Calculated properties

According to ωB97M-V//ωB97X-D3(BJ), gaseous BeBr2 (name: beryllium dibromide) has a proportion of Be 2s character in the extra electron's orbital in the optimised anion structure of 52 %, a proportion of Br 4p character in the extra electron's orbital in the optimised anion structure of 14 %, a proportion of the additional electron's orbital in the relaxed negative ion not described by the free atoms' occupied shells of 31 % and a root-mean-square radius of the excess electron's orbital at the optimized anion geometry of 2.3 Å.
According to ωB97M-V//ωB97X-D3(BJ), gaseous BeCl (name: beryllium monochloride) has a proportion of Be 2s character in the extra electron's orbital in the optimised anion structure of 77 %, a proportion of Cl 3p character in the extra electron's orbital in the optimised anion structure of 7 %, a proportion of the additional electron's orbital in the relaxed negative ion not described by the free atoms' occupied shells of 14 % and a root-mean-square radius of the excess electron's orbital at the optimized anion geometry of 2.1 Å.